Computed values

Calculations on ordered Ti0.8Zr0.2N (space group Immm, No. 71) with PBE yield a volume of 10 Å^3/atom. With PBEsol, we obtain for ordered Cd0.5Hg0.5Cu2SiSe4 (space group Pm, No. 6) a computed energy band gap of 0.2 eV. Calculations on La2NiTiO6 (space group P4/mmm, No. 123) with PET-OMat-S (machine-learned potential) yield a frequency of the lowest Γ-point optical mode (negative values denote imaginary frequencies) of -102.7 cm-1. With r2SCAN, we obtain for ordered Hf0.5Ti0.5WO4 (space group P2/m, No. 10) ((001) in-plane biaxial strain of +2.4%) a computed energy band gap of 0.0 eV. Calculations on tantalum digermanide (space group I4/mmm, No. 139) ([100] axis strained uniaxially by +3%) with r2SCAN yield a frequency of the lowest Γ-point optical mode (negative values denote imaginary frequencies) of 156.0 cm-1. With r2SCAN+D3(BJ), we obtain for tungsten sulfoselenide (space group P-3m1, No. 164) a ΔHf of -0.8 eV/atom. With SevenNet-l3i5 (machine-learned potential), we obtain for AlN (space group Fm-3m) a compression modulus of 269 GPa. Measurements on it find a bulk modulus of 221 GPa (rocksalt). With PBE, we obtain for Li2AgAuPd2O4 (space group Pmm2, No. 25) a cell length a of 3.006 Å, a unit-cell parameter b of 4.442 Å, a c-axis length of 19.25 Å, a mass density of 7.695 g/cc, a mean distance to the closest neighbouring atom of 2.072 Å and a smallest first-neighbour distance of silver of 2.243 Å.